First-principles data

crystal & symmetry & theory & crystal density [g/cc] & ΔE vs. competing phases [meV/atom] & cohesion energy [eV per atom] & Fermi-level density of states [per eV per atom] & experiment \\
\hline
SrIr5Ge3 & P4/nmm & DFT-r2SCAN & 14.08 & 169 & 5.76 & 0.61 & - \\
FeIr$_3$ & I$\bar{4}$3m & DFT-r2SCAN & 19.05 & 80 & 6.54 & 0.87 & FeIr3 (chengdeite, Pm-3m): density 19.3 g/cm³ (X-ray density) \\